{"formula": "h-boron nitride", "sg": "P6_3/mmc, hexagonal", "case": "defect pair of a C substitutional on N and a Be substitutional on B (C_N–Be_B), at the measured lattice, charge 0, spin 1, about C2v symmetry, nucleus: B with 3 N at 1.44 to 1.45 Å, 3.74 Å from the atom with the most spin, mean of 2 alike", "xc": "DD-PBE0 on HSE06 geometries", "remark": "the ground state is unsure", "isotropic component of the boron-11 hyperfine interaction [MHz]": 3.47, "axial part b of the boron-11 hyperfine tensor (where A∥ = a + 2b) [MHz]": 0.97, "¹¹B quadrupolar coupling constant CQ [MHz]": 3.73, "Voronoi spin population of the atom [electrons]": 0.008}
{"formula": "θ-TaN(0001), with a full layer of NH in the places of the next N", "case": "Si atom (in C3H9Si; bonded to 3 C, and to N of the surface) of the adsorbed product of the step N-H* + SiMe3(NMe2) → N-SiMe3* + HNMe2, coverage 1.12 per nm²", "xc": "PBEsol ΔSCF on r2SCAN+rVV10 geometries", "remark": "not checked against measurements; an idealized termination; the program warned about the relaxation's electronic state; the slab is probably too thin, so it may be 0.4 eV off; the product may have lower forms; the hole is probably overscreened in this small cell", "core-level Si 2p3/2 binding-energy shift (relative to Si bonded to N and 3 C in gaseous SiMe3(NMe2), after adding the adsorbate-free surface's work function) [eV]": -2.49}
{"formula": "m-zirconium oxide", "case": "defect pair of a Si substitutional on Zr and an Al substitutional on Zr (Si_Zr–Al_Zr), charge -1, C1 symmetry", "xc": "PBEsol at r2SCAN's lattice", "mean Si–O distance over 4 neighbors of the defect Si atom in a 72-site cell with one k-point [Å]": 1.669, "mean Al–O distance over 2 neighbors of the defect Al atom in a 72-site cell with one k-point [Å]": 1.899}
{"formula": "β-Si3N4(0001) with a mixed termination of 6.0 OH nm⁻² and 6.0 NH nm⁻²", "case": "etch step (*N)2(*NH)Si(OH) + H2O(g) + H2O(g) → (*N)2Si(OH)2···*NH2 + H2O(g) (H2O adding across the Si-N back bond (to *NH), with a second H2O as the proton's relay), 1.50 nm² cell", "xc": "HSE06-D3(BJ)//r2SCAN+rVV10 with a CCSD(T) cluster correction", "remark": "r2SCAN+rVV10 missed its lab check on barriers; a higher saddle may lie on the way; the surface is metastable, as it has a lower form", "intrinsic activation barrier (referenced to the adsorbed reactants) [eV]": 3.12, "transition-state energy minus the sum of the isolated reactant energies [eV]": 2.00, "transition-state energy relative to the adsorbed products [eV]": 1.39}
{"formula": "solution-phase equilibrium [Ru(CH2N5)(H2O)5]⁺ ⇄ [Ru(CH2N5)(OH)(H2O)4] + H⁺ (solvent: water)", "case": "ligand, in any protonation state: 5-aminotetrazolate", "xc": "DLPNO-CCSD(T)/CBS//B3LYP-D4 plus ωB97M-V/SMD solvation with no outer waters and a literature proton hydration energy", "remark": "the same calculation in ωB97M-V/SMD missed its lab check; the method's mean absolute error on like measurements is 4.4 log units", "acid ionization constant (pK_a) at 25 °C": 11.9}
{"formula": "dimerized 2×1 (100) surface of Si0.5Ge0.5 with one hydrogen atom chemisorbed on each dimer atom", "case": "band of the antisymmetric deformation of CH3 bonded to C (mixed with the scissor of CH2 bonded to C and N; antisymmetric deformation of CH3 bonded to N; 8 modes per cell) at the reacting site after the step Si-H* + Hf(NEtMe)4 → Si-Hf(NEtMe)3* + HNEtMe, 1.2 nm² cell", "xc": "GGA-PBEsol", "remark": "not checked against measurements; one random arrangement of the alloy; the product may have lower forms", "IR intensity per cell with the field normal to the surface [km/mol]": 9.5}
{"formula": "encounter complex of HBr with Ir(acac)(CO) before the gas-phase oxidative addition forming IrH(acac)Br(CO)", "case": "singlet; acac: acetylacetonate", "xc": "PW6B95-D3(BJ)//ωB97X-D3(BJ)", "remark": "not checked against measurements", "enthalpy minus the summed enthalpies of the isolated reactants, all at 298 K [kJ/mol]": -103.0}
{"formula": "α-cristobalite SiO2(101) with 4.9 NH2 per nm²", "case": "etch step (*O)3SiF + HCl(g) → (*O)2SiClF + *OH (HCl breaking the Si-O back bond), 1.63 nm² cell", "xc": "r2SCAN+rVV10", "remark": "the surface is metastable, as it has a lower form; so low a frequency is only rough", "lower limit for the imaginary reaction-coordinate frequency of the activated complex [cm-1]": 56}
{"formula": "HfO2 in the antipolar Pbca structure with a cation-site Sn doping level of 6.25%", "case": "clamped to the polar phase's (111) plane at +2% biaxial strain, in its own lowest orientation, one quasi-random Hf30Sn2O64 cell", "xc": "r²SCAN", "remark": "not checked against measurements", "energy above the polar Pca2_1 film [meV per formula unit]": 6.4}
{"formula": "gaseous Cu(nacnac)(C2H4)", "case": "name: (N,N'-dimethyl-2,4-pentanediiminato)(ethylene)copper", "xc": "r2SCAN-D4//ωB97X-D3(BJ)", "remark": "not checked against measurements", "IP_vert [eV]": 6.48, "adiabatic IE [eV]": 6.44}
{"formula": "a-In-Zn-O (cation ratio In:Zn = 5:1)", "case": "O atom (neighbours In at 2.10 Å (which has 5 O), In at 2.12 Å (5 O), In at 2.18 Å (6 O), In at 2.54 Å (6 O)), defect-free, quenched sample 4, 1 eV broadening, energy scale calibrated to ZnO's measured peak", "xc": "r2SCAN with a full core hole", "remark": "such values missed their lab check; a learned potential made the glass", "leading-edge position of the O K-edge XAS at σ_abs = 0.25 Mb [eV]": 531.39, "centroid energy of the O K-edge absorption spectrum between 528 and 548 eV [eV]": 538.26, "position of the 1st of 3 absorption peaks at the O K edge [eV]": 533.3, "O K-edge absorption peak energy (2nd of 3 peaks) [eV]": 537.2, "position of the 3rd of 3 oxygen K-edge X-ray absorption peaks [eV]": 538.9}
{"formula": "(001)-(2×1) surface of Ge, clean away from the reaction site", "case": "reaction Si2H5* → SiH(SiH3)* + H* (decomposition of an adsorbed fragment; the group's H moves to a surface Ge atom that is bonded to its site, and its Si atom bonds to a surface Ge atom that is bonded to its site) at neighbouring atoms of two dimers in one row (Ge-Si2H5 and Ge-H), 2.56 nm² cell", "xc": "RPBE//r2SCAN+rVV10", "remark": "not checked against measurements; a state with two lone dangling bonds may have a lower, spin-polarized form", "reaction energy (negative = exothermic) [eV]": 0.26}